Simulation summary

Within RPBE, aluminium nitride in #186 (wurtzite structure, in shear on (10-10) along [0001], other stresses relaxed) is found to have a τ_true at shear strain γ = 21% of 21.4 GPa and a τ_true at shear strain γ = 24.5% of 24.1 GPa.
Ordered C-for-Si substitution (1 per 8 Si sites) in elemental silicon in #227 (neutral Si7C cell of symmetry P-43m, in shear on (111) along [11-2], other stresses relaxed) was studied in GGA-PBEsol, where its τ_true at shear strain γ = 21% equals 5.78 GPa, its τ_true at shear strain γ = 24.5% equals 5.68 GPa and its τ_true at shear strain γ = 28% equals 5.20 GPa.
gallium monoarsenide in #216 (under a constant hydrostatic pressure of 4 GPa, in shear on (111) along [11-2], other stresses relaxed, stress and strain counted from the hydrostatic state) was studied in GGA-PBEsol, where its τ_true at shear strain γ = 21% equals 4.51 GPa, its τ_true at shear strain γ = 24.5% equals 4.57 GPa, its τ_true at shear strain γ = 28% equals 4.54 GPa and its τ_true at shear strain γ = 31.5% equals 4.36 GPa.